First-principles data

Calculations on a parallel bilayer of InSe in AbbA AbbA stacking (biaxially strained by +4%, stacking written from the bottom layer up, anion sites capitalized) with r²SCAN+rVV10 (remark: not checked against measurements) yield an E − E(AbbA BccB) of 108.03 meV per unit cell and a spacing of the atomic planes bounding the van der Waals gap of 3.918 angstrom. Calculations on B20 CoSi (space group P2$_1$3) (J ⟂ [100] within the (001) surface plane, single crystal, Fuchs-Sondheimer-type diffuse surfaces with p = 0) with r²SCAN + a Boltzmann size-effect model (remark: not checked against measurements; its bulk resistivity comes from a calculation that missed its lab check; leaves out conduction by topological surface states) yield a resistivity at 295 K for a film thickness of 5 nm of 227 μΩ-cm, a resistivity at 295 K for a film thickness of 10 nm of 161 μΩ-cm and a resistivity at 295 K for a film thickness of 20 nm of 121 μΩ-cm. Calculations on the reaction EtSH → C2H5S* + H* (by C-H scission; EtSH = ethanethiol) on bare Ru(0001) (1.01 nm² cell) with optB88-vdW//r²SCAN+rVV10 (remark: r2SCAN+rVV10 missed its lab check on barriers; a lower path may exist) yield an activation barrier relative to the adsorbed state of 0.70 eV and an apparent barrier (transition state vs. separated reactants) of -0.90 eV. With r²SCAN on HSE06 geometries, we obtain for Mg on Hf's site next to a vacancy of O in monoclinic HfO2 (space group P21/c) (charge +1, spin 1/2, on the O site with 3 Hf at a mean 2.08 Å, about C1 symmetry, nucleus: O with 3 Hf at 2.04 to 2.17 Å, 2.58 Å from the atom with the most spin) (remark: this charge is never the stable one) a spin-up minus spin-down electron count in the atom's Voronoi cell of 0.089 electrons. Calculations on interstitial Al in amorphous ZrO$_2$ (total charge +3, sample mean over the set of cells) with DFT (r2SCAN) (remark: not checked against measurements; a learned potential made the glass; a lower path may be missing) yield a migration barrier over 10 Å from the lowest-energy site of 3.67 eV. Calculations on Pd3Pb (space group Pm-3m) (r2SCAN structure) with PBEsol + Boltzmann transport with a constant mean free path (remark: the same calculation in r2SCAN missed its lab check) yield an apparent carrier density 1/(e·abs(⟨R$_H$⟩)) at 295 K of 0.104 ×10²² cm⁻³ and a ratio of Hall mobility to mean free path (in nm) at 295 K of 8.41 cm²/Vs. Calculations on the aqueous oxidation of the Si-Si bond of Si(OSiH3)(SiH3)2-SiH3 (a cluster model of silicon under its native oxide) by HO2⁻ (3 additional explicit waters, etchant concentration 1 mol L⁻¹, via a stepwise oxidation mechanism, not the lowest route located) with LC-ωPBE-D3(BJ)/SMD//B3LYP-D4 (remark: this method missed its lab check) yield an activation free energy at 25 °C (largest rise from the reactants or any earlier minimum) of 36.0 kJ/mol. Calculations on the reaction of the F⁻ anion with Ge(SiH$_3$)$_2$(OH)–SiH$_3$ (model compound for SiGe) that cleaves the Ge–Si linkage in water (extra explicit waters: 3, etchant: 1 M, mechanism: associative) with PBE0-D3(BJ)/SMD//B3LYP-D4 (remark: this method missed its lab check; the change with temperature is unreliable; ωB97M-V's barriers for Ge and SiGe are far above those from measured etch rates) yield a log10 of the pseudo-first-order Eyring rate constant per bond in s⁻¹ at 80 °C and 1 mol/L etchant of -10.2. With hybrid DFT (HSE06), we obtain for a vacancy of In in InGaZnO4 (space group P2/m) (Ga and Zn ordered in rows, charge 0, spin 1/2, on the In site with 6 O at a mean 2.19 Å, about C1 symmetry, nucleus: In with 6 O at 2.08 to 2.39 Å, 3.13 Å from the atom with the most spin) (remark: the state is in doubt; the isotropic part lacks core polarization) a principal ¹¹⁵In hyperfine coupling constant of smallest magnitude of -20.6 MHz, a ¹¹⁵In A-tensor principal component (middle in magnitude) of -21.1 MHz and a principal ¹¹⁵In hyperfine coupling constant of largest magnitude of -21.7 MHz. With PBEsol (partly with r²SCAN force constants) + T-matrix and Boltzmann transport, we obtain for a B-for-Mg substitution (B$_{Mg}$) in MgO (defect charge -1, B in a relaxed off-site position, scattering by free carriers excluded, 1e20 defects per cm³) (remark: the same calculation in r2SCAN missed its lab check on dopants that give free carriers; the defect's scattering is probably a little low) a lattice thermal conductivity at 300 K with a boundary scattering length of 20 nm of 15.3 W/(m K), a lattice thermal conductivity at 300 K with a boundary scattering length of 100 nm of 22.4 W/(m K) and a lattice thermal conductivity at 300 K with a boundary scattering length of 1000 nm of 29.2 W/(m K). With PBEsol on r²SCAN+rVV10 geometries, we obtain for the 4-cation-layer rutile (P42/mnm) TiO$_2$(110) slab in vacuum (2×1 slab, coverage of 2 NH$_3$ per 38 Å² on each face) (remark: not checked against measurements; these methods wrongly put other TiO2 phases below rutile) an energy with respect to bulk rutile (P42/mnm) and gas-phase NH$_3$ at 0 K of -23.8 meV per cation. Calculations on the initial uptake of bis(tert-butylimido)bis(dimethylamido)molybdenum with no inhibitor on OH-terminated amorphous MoO$_3$ (4.1 groups/nm², a model for natively oxidized Mo) relative to OH-terminated amorphous SiO$_2$ (4.1 groups/nm²) (gas-phase precursor at a pressure of 10 Pa) with transition-state theory on r²SCAN+rVV10 (no better than guessing on published processes) (remark: this method missed its lab check on sticking probabilities; first steps on ideal surfaces, not a film's selectivity; one patch of a glass that a learned potential made; the slab has a lower form; this approach missed its lab check on selectivity; uptake on SiO2 may be too high; uptake on oxidised Mo may be too high) yield an orders of magnitude in uptake-rate ratio, oxidized Mo over SiO$_2$, at 150 °C of 0.0, an orders of magnitude in uptake-rate ratio, oxidized Mo over SiO$_2$, at 250 °C of 0.0 and an orders of magnitude in uptake-rate ratio, oxidized Mo over SiO$_2$, at 350 °C of 0.0. With optB88-vdW//rev-vdW-DF2, we obtain for SiCl$_3$OC(CH$_3$)(CHC(CH$_3$)(O))* → acac* + SiCl$_3$* on the Si-terminated (011) surface of MnP-type RhSi (b < a < c) (acac: acetylacetonate) (remark: the same calculation in rev-vdW-DF2 missed its lab check; a lower, chelated state may have been missed) a transition-state energy relative to the adsorbed reactant of 1.71 eV. Calculations on cubic Au (space group Fm$\bar{3}$m) (fully relaxed (111)[$\bar{1}$$\bar{1}$2] shear deformation) with DFT (PBEsol) (remark: the same calculation in r2SCAN missed its lab check; in r2SCAN an instability sets in before the peak) yield an ideal shear strength τ$_{max}$ (first peak of true stress vs. strain) of 2.72 GPa. With hybrid DFT (HSE06), we obtain for a C-for-N substitution (C$_{N}$) in orthorhombic Si$_2$N$_2$O (space group Cmc2$_1$) (charge 0, spin 1/2, about C1 symmetry, nucleus: Si with 1 O at 1.62 Å and 3 N at 1.72 to 1.73 Å, 4.44 Å from the atom with the most spin) (remark: the isotropic part lacks core polarization) a ²⁹Si Fermi contact term of -5.95 MHz and a b(²⁹Si) (A∥ = a + 2b) of -0.79 MHz. With ωB97M-V without VV10//ωB97X-D3(BJ), we obtain for gaseous MoMeF5 (name: pentafluoro(methyl)molybdenum) (remark: not checked against measurements) an α$_{iso}$ (static, electronic) of 9.13 Å3. Calculations on a Cl atom (bonded to 2 Zr of the surface) of reacted SiCl4 (split into Cl3Si (on O and Zr) and Cl (on Zr)) on clean m-ZrO$_2$($\bar{1}$11) (surface coverage 0.75 nm⁻²) with PBEsol ΔSCF on r²SCAN+rVV10 geometries (remark: not checked against measurements; other products may be lower) yield an E$_B$(Cl 2p3/2) − E$_B$(Cl 2p3/2, Cl bonded to Si in SiCl$_4$ gas) of -3.36 eV. Calculations on Ti-doped tetragonal HfO$_2$ (P42/nmc) with 6.25% of the cation sites substituted (epitaxially strained to the (001) plane of the polar phase at -2% biaxial strain, in its own lowest-energy orientation, single Hf$_{30}$Ti$_2$O$_{64}$ SQS) with HSE06 on r²SCAN+rVV10 geometries (remark: not checked against measurements; the tetragonal cell is distorted, and is tetragonal only on average) yield a calculated VBM–CBM gap (counting any defect levels) of 5.19 eV. With r²SCAN on r²SCAN+rVV10 geometries, we obtain for reacted XeF2 (split into Xe (with no bond to the surface) and 2 × F (on Al)) on amorphous Al$_2$O$_3$ surface with OH at an areal density of 7.2 nm⁻² (surface coverage 0.90 nm⁻²) (remark: one small patch, and a learned potential made the glass; the surface is metastable, as it has a lower form; other products may be lower) a vacuum level with the adsorbate relative to that of the adsorbate-free surface of 0.13 eV. Calculations on an In atom (bonded to 6 O at 2.10 to 2.42 Å) in amorphous In-Ga-Zn-O (In:Ga:Zn = 1:2:1) (quenched sample no. 3, free of defects) with r²SCAN with semicore states (remark: such values missed their lab check, which had only other elements; a learned potential made the glass; the sign means little, as η is near 1) yield a C_Q(¹¹⁵In) of -108 MHz. With DFT (r2SCAN), we obtain for Ge interstitial migration in 4H-SiC (space group P6$_3$mc) (path: the lowest for long-range travel within one plane, charge 0) (remark: not checked against measurements) a migration barrier of 1.88 eV. With transition-state theory on optB88-vdW//r²SCAN+rVV10, we obtain for RuO4 adsorbed on a full inhibitor layer of hexanethiol (bound by HexSH → C6H13S* + ½ H2; 6.1 per nm²), less one molecule per cell, on bare Cu(111) slab (lateral cell area 1.48 nm², under 10 Pa of gas) (remark: not checked against measurements; with estimated vibrations) a log₁₀ of the equilibrium fractional surface coverage of the undissociated molecule at 250 °C, reactions excluded of 0.0. Calculations on Sn-doped 3C-SiC (F-43m, 7.6×10²⁰ cm⁻³, 1.56% of Si sites substituted) (periodic dopants in the neutral charge state, lattice vectors of the r2SCAN-relaxed undoped host, spin-orbit effects omitted) with DFT (r2SCAN) (remark: not checked against measurements) yield a number of free carriers each dopant contributes to the host bands of 0.00. With r²SCAN+rVV10 + transition-state theory with a kT/h prefactor, we obtain for near-interfacial V_O in an amorphous Al$_2$O$_3$/InGa$_3$Zn$_2$O$_8$ bilayer, both layers amorphous (0.7 Å into the amorphous Al2O3 from interface 1, total charge 0, reaction: the O vacancy + H2 → 2 H on its cations) (remark: one path at one site in one model; not checked against measurements) a log10(k$_{reverse}$ [s⁻¹]) at 125 °C, incl. ZPE of -13.0 and a log10(k$_{reverse}$ [s⁻¹]) at 400 °C, incl. ZPE of -2.2. With LAK on r²SCAN geometries, we obtain for an O atom (bonded to 1 In and 2 Ga at 1.81 to 2.13 Å) (the higher in coupling of 2 such) in amorphous indium gallium oxide with an atomic In:Ga ratio of 1:2 (quenched sample no. 1, free of defects) (remark: such values missed their lab check; a learned potential made the glass) a ¹⁷O QCC (C_Q) of 4.15 MHz. With RPBE//rev-vdW-DF2, we obtain for SiCl$_3$OCH(CH$_3$)$_2$(ads) → SiCl$_2$OCH(CH$_3$)$_2$(ads) + Cl(ads) on Si-terminated C54-phase TiSi$_2$(111) (remark: not checked against measurements) a reaction energy for separately adsorbed reactants and products of -0.28 eV. Calculations on an In atom (bonded to 5 O at 2.07 to 2.29 Å) in amorphous In-Zn oxide (In:Zn = 1:1) (defect-free, quenched sample 1) with r²SCAN with semicore states (remark: such values missed their lab check, which had only other elements; a learned potential made the glass) yield a C_Q(¹¹⁵In) of -250 MHz. Calculations on a single Ti adatom on monolayer h-BN (before reaction with the surface) with HSE06+D3(BJ)//r²SCAN+rVV10 (remark: the same calculation in r2SCAN+rVV10 missed its lab check) yield an adatom adsorption energy vs. free atom, sign chosen so that positive means bound of 0.67 eV. Calculations on gaseous Ru(CO)(NH3) (name: ammine(carbonyl)ruthenium) with CCSD(T)//ωB97X-D3(BJ) (remark: not checked against measurements; spin-contaminated) yield a vertical first electron affinity of 0.78 eV, an adiabatic electron affinity (AEA) of 0.92 eV and an anion VDE of 0.92 eV. Calculations on the etch step (*N)2(*NH)SiCl + HF(g) → (*N)2SiClF···*NH2 (HF adding across the Si-N back bond (to *NH)) on β-Si$_3$N$_4$(0001) surface with 6.0 NH$_2$ groups and 6.0 NH groups per nm² (in-plane cell area of 1.50 nm²) with r²SCAN+rVV10 yield a Δμ$_z$ per cell (surface with adsorbed products − initial surface, z pointing out of the surface) of -0.12 e Å. With rev-vdW-DF2, we obtain for direct dissociation of CF* to adsorbed C and adsorbed F over Rh(111) a C–F distance in the transition state, breaking bond of 1.92 angstrom, a modulus of the imaginary harmonic frequency of the transition structure on a rigid slab of 215 1/cm, a net Bader charge of the adsorbate at the transition state of -0.72 e and a ΔE$_{ZPE}$‡ for the forward reaction of -0.05 eV. Calculations on Be in place of Al at the 180° domain wall on (10-10) in wurtzite AlN (the zigzag inversion boundary IDB*, charge -1, one defect per 185 Å² of wall, wall moving held flat) with LDA on r²SCAN+rVV10 geometries (remark: not checked against measurements; uncorrected for its images' field, which can attract the wall) yield an E$_a$ for the wall step through the defect, easier direction of 5.233 eV, an E$_a$ for the wall step through the defect, harder direction of 5.412 eV, an overall energy barrier for the domain wall to pass the defect, easier direction of 5.940 eV and an overall activation energy for the domain wall to cross the defect, harder direction of 5.940 eV.